Simulation summary

- Ge (germanium), hydrogen on a lattice site: DD-RSH-CAM shortest H–Ge separation, defect charge -3 1.56 Å, H dopant offset from the lattice site at q = -3 1.15 Å
- elementary step SiH3F* + * → SiH2F* + H* on Mo(321): r²SCAN+rVV10//rev-vdW-DF2 (remark: not checked against measurements) reaction energy relative to isolated adsorbed species, without coadsorbate interactions -1.13 eV
- rhombohedral LaAlO3 in R-3c, Si on Al's site, charge +1: DFT (r2SCAN) (remark: such values missed their lab check, which had only other elements) initial-state chemical shift of the La 3d binding energy with respect to the defect-free host, averaged over 8 atoms located 3.3 Å from the center of the defect 0.06 eV, initial-state chemical shift of the Al 2p binding energy with respect to the defect-free host, averaged over 3 atoms located 3.8 Å from the center of the defect 0.25 eV
- gas-phase reaction TaO2Br⁻ → TaO2⁻ + Br: ωB97M-V//ωB97X-D3(BJ) (remark: not checked against measurements) energy of dissociation at 0 K 4.42 eV
- amorphous In-Ga oxide (In:Ga = 3:1), In atom (bonded to 6 O; 3.71 Å from the defect) at an O vacancy holding one H (charge +1; as H on metal; the missing O was bonded to 3 In and 1 Ga; nearest metals In at 2.0 Å, In at 2.2 Å, In at 2.3 Å, Ga at 2.9 Å and In at 3.7 Å): HSE06 on r²SCAN geometries (remark: such values missed their lab check, which had only other elements; a learned potential made the glass) ¹¹⁵In NQCC (C_Q) 103 MHz
- methyl-functionalized amorphous SiO2 (model of SiOCH) with 2.8 Si-CH3/nm² and 1.4 OH/nm², reaction OH* + nPrCOOH → C4H7O2* + H2O (nPrCOOH = butanoic acid), 1.45 nm² supercell, gas pressure 10 Pa: transition-state theory on optB88-vdW//r²SCAN+rVV10 (remark: r2SCAN+rVV10 missed its lab check on sticking probabilities; one patch of a glass that a learned potential made; the slab may have a lower form) log10 of the net turnover frequency in s⁻¹ at 150 °C, neglecting competing reactions 1.4, log10 of the net turnover frequency in s⁻¹ at 250 °C, neglecting competing reactions 0.8, log10 of the net turnover frequency in s⁻¹ at 350 °C, neglecting competing reactions 0.4, log10 of the net turnover frequency in s⁻¹ at 450 °C, neglecting competing reactions 0.2
- surface-hydroxylated m-ZrO2(-111) (4.5 OH_br/nm²), surface Zr atom (bonded to 6 O, and to O of the adsorbate; 1.3 Å below the adsorbate-free surface's top heavy atom) beside the adsorbed product of the step O-Zr(C5H5)(NMe2)2* + H2O → O-Zr(C5H5)(NMe2)(OH)* + HNMe2 (earlier: ZrCp(NMe2)3 binds at O-H and loses NMe2 as HNMe2), areal coverage of 0.75 per square nanometer: HSE06 ΔSCF on r²SCAN+rVV10 geometries (remark: its lab check passed, but had no case like this; its calibration, in a metal, may not carry over; the product may have lower forms; less sure for a transition metal in a compound) EB(Zr 3d5/2) (adsorbate-free surface E_vac = 0, calibrated to one experimental line) 186.43 eV
- amorphous In-Ga-Zn oxide (In:Ga:Zn = 1:3:6), O atom (bonded to 2 Ga and 2 Zn; to 1 Ga and 2 Zn without the defect; 3.56 Å from the defect) at interstitial H (charge +1; as a hydroxyl; nearest metals Zn at 2.4 Å, Zn at 2.5 Å, Zn at 2.6 Å, Zn at 2.8 Å and Zn at 2.9 Å): DFT (r2SCAN) (remark: not checked against measurements; a learned potential made the glass; includes a lasting rearrangement of the glass; without the cell's charged background, about 0.2 eV higher per unit of positive charge; with the core hole its sign may differ) initial-state O 1s core-level shift (CLS) from the mean O binding energy in the defect-free film 0.18 eV, initial-state ΔBE(O 1s) vs. the same atom without the defect 0.26 eV
- amorphous In-Ga-Zn oxide (In:Ga:Zn = 1:1:4), Zn atom (bonded to 4 O at 1.97 to 2.04 Å), defect-free, quenched sample 3: HSE06 on r²SCAN geometries (remark: such values missed their lab check; a learned potential made the glass; the sign means little, as η is near 1) ⁶⁷Zn NQCC (C_Q) 11.8 MHz
- the (30-32)[1-210] symmetric tilt grain boundary in hcp Re: PBEsol + Landauer transport (remark: the same calculation in r2SCAN missed its lab check) ASR (area-specific resistance) 1.06 fΩ m², mean probability of electron backscattering at the interface 56.1 %, area-normalised Landauer conductance, G/A 0.5279 ×10¹⁵ S/m²
- monoclinic HfO2 in P21/c, Cr on Hf's site, charge 0, spin 1, about C1 symmetry, nucleus: O with 1 Cr at 1.81 Å and 2 Hf at 2.21 to 2.23 Å, 1.81 Å from the atom with the most spin: hybrid DFT (HSE06) (remark: the sign means little, as η is near 1) CQ(¹⁷O) -3.33 MHz, nuclear quadrupole coupling asymmetry η 0.92
- the reaction CH3OH* → CH2OH* + H* on Rh(111) precovered with 6.0 Cl per nm², 1.01 nm² cell: harmonic transition-state theory on optB88-vdW//rev-vdW-DF2 (remark: the same calculation in rev-vdW-DF2 missed its lab check on clean surfaces' barriers) log10 of the forward rate constant in s⁻¹ at 200 °C 4.2, log10 of the forward rate constant in s⁻¹ at 300 °C 5.6, log10 of the forward rate constant in s⁻¹ at 400 °C 6.6, lg(k_rev/s⁻¹) at 300 °C, site-normalised, unit coverages 7.9
- gas-phase reaction SiH2(NEt2)2 + NH3 → SiH(NH2)(NEt2)2 + H2: ωB97M(2)//PBE0-D3(BJ) (remark: not checked against measurements; the barrier from the reactants' complex may be much higher) Δ‡H (one step, 298 K, from separated reactants) 141.9 kJ/mol
- freestanding anatase-phase (I41/amd) TiO2 nanosheet with (110) faces and 18 cation layers, clean surface: LDA on r²SCAN+rVV10 geometries (remark: not checked against measurements; these methods wrongly put other TiO2 phases below rutile) energy relative to bulk rutile (P42/mnm) 215.6 meV per cation, bulk transformation energy from rutile (P42/mnm) to the polymorph from which the slab was cut -35.8 meV per cation
- amorphous In2O3 (a-In2O3), O atom (neighbours In at 2.07 Å (which has 4 O), In at 2.13 Å (4 O), In at 2.26 Å (5 O), In at 2.29 Å (5 O); 3.95 Å from the defect) at an O vacancy (charge +2; the missing O was bonded to 4 In; nearest metals In at 2.2 Å, In at 2.3 Å, In at 2.3 Å, In at 2.7 Å and In at 3.6 Å), broadening = 1 eV, energy calibrated to expt. ZnO peak: LAK with a full core hole on r²SCAN geometries (remark: such values missed their lab check; a learned potential made the glass; includes a lasting rearrangement of the glass) O K-edge XANES onset energy at σ = 0.25 Mb 531.67 eV, O K-edge XAS centroid (528–548 eV) 538.06 eV, O K-edge XAS peak position (1st of 2 peaks) 533.1 eV, O K-edge absorption peak energy (2nd of 2 peaks) 538.2 eV
- amorphous In-Ga-Zn oxide (In:Ga:Zn = 2:1:1), In atom (neighbours O at 2.11, 2.17, 2.19, 2.19, 2.22 and 2.23 Å; nearest metal Ga at 3.02 Å; 3.42 Å from the defect) at interstitial H (charge 0; as H on metal; nearest metals Ga at 1.9 Å, Zn at 2.6 Å, Ga at 2.7 Å, Ga at 2.8 Å and In at 2.9 Å): HSE06 on r²SCAN geometries (remark: a learned potential made the glass; this form is never the stable one in HSE06) s-projected atomic spin population (PAW sphere) -0.001 electrons, p contribution to the atom's net spin in its projector augmented-wave (PAW) sphere -0.001 electrons, local d spin magnetization in the PAW sphere 0.000 electrons